crystal, space group, system, functional, remark, result, measured
Na2HgBr2I2, P1, -, DFT (PBEsol), -, static dielectric constant 6.1, -
Ag3B, P6_322, -, DFT (PBEsol), -, formation energy 0.47 eV per atom, -
MgLi2SnSe3Te, Cm, -, DFT (PBEsol), -, formation energy -0.83 eV per atom, -
Ti2Co3Al, R-3m, -, DFT (PBEsol), -, density of states within about 0.2 eV of the Fermi level 0.919 states/eV per atom; shear modulus (Hill average) 103.0 GPa; Young's modulus (Hill average) 263.1 GPa; elastic constant C11 365.9 GPa; elastic constant C12 109.4 GPa; elastic constant C13 120.1 GPa, -
InBrI2, P-1, -, DFT-LDA, -, lowest optical phonon at the zone centre (negative if imaginary) 27.74 cm⁻¹, -
C38-type MnAlGe, -, P = 10 GPa, PET-OMat-S (machine-learned potential), -, lowest optical phonon at the zone centre (negative if imaginary) 133.1 cm⁻¹, -
delafossite ScCuO2, R-3m, uniaxially strained by -1.2% along [0001], DFT (PBEsol), -, "energy relative to the unstrained cell 1.817 meV/atom; uniaxial stress, positive in tension -3.723 GPa", -
KCd2InTe4, I-42m, -, r2SCANh, -, computed band gap 1.53 eV, -
K2AcLaSe4, P2/m, -, SevenNet-l3i5 (machine-learned potential), -, volume 34.2 Å³ per atom, -
Y3PdHg2, P-3m1, -, DFT (PBEsol), without LO-TO splitting, highest zone-center phonon 154 cm⁻¹, -
wurtzite MgTe, P63mc, +4.5% shear strain between [11-20] and [0001], hybrid DFT (HSE06), -, computed smallest direct gap 3.199 eV, "unstrained MgTe (β, wurtzite, P63mc): band gap 3.49 eV (direct)"
Zn5S4Se, R3m, -, r2SCAN+rVV10, -, hole mass (harmonic mean over directions) 0.426 m_e, -
TaNi2Si2, Fmmm, -, hybrid DFT (HSE06), -, computed band gap 0.00 eV, -
CdBeSSe, P3m1, -, DFT (PBEsol), doubtful, mean electronic relative permittivity 6.550; long-wavelength refractive index (mean over directions) 2.559, -
Cu2HgSnS4, I-42m, -1.5% biaxial strain in the (001) plane, DFT (PBEsol), -, lowest optical phonon at the zone centre (negative if imaginary) 45.13 cm⁻¹, -
Ca3As2P, P-62m, +1.5% uniaxial strain along [0001], EV93, doubtful: the gap is so narrow that the bands may be crossed or inverted, computed band gap 0.11 eV, -